When Mg4MnTe5 [I-4] is calculated with HSE06, on the structure from r2SCAN+rVV10, of the electrons alone, at long wavelengths, the birefringence is 0.000 and the refractive index is 2.270. We ran HSE06 on Mg3HgO4 [Cm] and found that its volume is 13.1 Å³/atom.